crystal & symmetry & system & theory & remark & result \\
\hline
VWAl & I4mm & - & rev-vdW-DF2 & - & density of states N(E) averaged over approximately EF ± 0.2 eV 0.586 states/eV per atom; Fermi velocity averaged over the Fermi surface 3.144 10⁵ m/s \\
CaCrMnP2 & I-4m2 & +1.5% biaxial strain in the (100) plane & SCAN+rVV10 & - & density of states N(E) averaged over approximately EF ± 0.2 eV 0.470 states/eV per atom; spin polarization near EF -28.53 %; max. atomic spin moment ms 2.100 μB \\
V2MoIr & Fm-3m & - & r²SCAN & - & density of states N(E) averaged over approximately EF ± 0.2 eV 0.995 states/eV per atom; Drude plasma energy ħω_p averaged over directions 4.680 eV; direction-averaged ρλ 7.983 10⁻¹⁶ Ω m² \\
Fe3Cu3Sb2As & P-6 & - & r²SCAN & not the ground state & density of states N(E) averaged over approximately EF ± 0.2 eV 0.424 states/eV per atom; spin polarization near EF -9.39 %; max. atomic spin moment ms 3.019 μB \\